Task: estimate the DFT (r2SCAN) result for V_O defect in the interface region of SiO₂ on Si(001) (0.0 Å into the Si from interface 1, total charge 0, reaction: Si-Si + H2O → Si-OH + H-Si) (remark: one path at one site in one model; may include a change elsewhere in the stack; an end point may not be fully relaxed; only H's modes are counted, with one too many at the saddle; not checked against measurements).
Answer: ΔZPE of the forward barrier for H -0.114 eV, ZPE(TS) − ZPE(initial state), D isotope -0.081 eV, change in reverse barrier height due to zero-point energy, H case -0.023 eV, ΔE_ZPE,rev (D) -0.016 eV, zero-point energy of the products minus that of the reactants, with hydrogen -0.092 eV and zero-point energy contribution to ΔE of reaction, with deuterium -0.065 eV